Within HISS+SOC, SrCuInSe3 [P21/m] is found to have a calculated direct gap Eg,dir of 1.496 eV.